Calculated properties

surface-aminated monoclinic HfO2(001) with 3.8 × 10¹⁴ bridging NH2/cm² and 3.8 × 10¹⁴ bridging OH/cm², after adsorption of 1.9 × 10¹⁴ HF/cm², surface unit cell of 1.05 nm² | r²SCAN+rVV10 (remark: a rebuilt layer, which a real surface needn't reach; the starting surface has a lower form) | mean atoms-in-molecules (AIM) charge by Bader partitioning for added F with Hf coordination number 2: -0.78 e | mean length of the F-Hf bonds formed by added F with Hf coordination number 2: 2.155 Å